1. alpha-Al2O3 (R-3c, No. 167), fluorine-fluorine pair (F_O–F_O), in the q = -2 charge state: DFT (r2SCAN) (remark: the vacancy's electrons may be shared out unevenly) Bader charge on a single O atom at 4.1 Å from the defect centre -1.65 e, Bader charge on a single O atom at 4.8 Å from the defect centre -1.67 e
2. monoclinic HfO2 (P21/c, No. 14), titanium in an interstitial position (Ti_i), in the q = +4 charge state: DFT (r2SCAN) ⟨q_Bader⟩ over 2 O atoms at 3.0 Å from the defect centre -1.35 e, Bader charge on a single Hf atom at 3.0 Å from the defect centre 2.61 e, ⟨q_Bader⟩ over 2 Hf atoms at 3.1 Å from the defect centre 2.65 e, Bader charge on a single O atom at 3.3 Å from the defect centre -1.29 e, Bader charge on a single O atom at 3.4 Å from the defect centre -1.35 e, Bader charge on a single O atom at 3.8 Å from the defect centre -1.27 e
3. a-SiO2 with OH coverage of 4.1 nm⁻², surface O atom (bonded to H and Si, and to Mo of the adsorbate; donating an H bond to O; level with the adsorbate-free surface's top heavy atom) beside intact adsorbed MoOCl4, surface coverage 0.69 nm⁻²: r2SCAN on r2SCAN+rVV10 geometries (remark: one small patch, and a learned potential made the glass; the surface is metastable, as it has a lower form) O Bader charge (ground state) -1.51 e, Bader atomic charge q(O) in the core-hole final state, hole charge counted -0.90 e